{"compound": "InGaAl2P4", "space_group": "P2221", "system": "Si substitutional on P (SiP) (next to 4 Al), 1 out of 16", "method": "r²SCAN", "substitution energy [eV]": 2.81}
{"compound": "HfNbTi2O8 (100)", "space_group": "Cmmm", "system": "t_film = 9.9 Å", "method": "AM05", "net moment [μB/atom]": 0.06}
{"compound": "Pt2CuAl", "space_group": "P4/mmm", "system": "Ge substitutional on Cu (GeCu), 1 out of 8", "method": "PBEsol", "substitution energy [eV]": 0.38}
{"compound": "CrIr2", "system": "(001) surface slab, film thickness ca. 8 Å, {0001} surface in the underlying hexagonal setting", "method": "HSEsol", "density of states within about 0.2 eV of the Fermi level [states/eV per atom]": 0.771}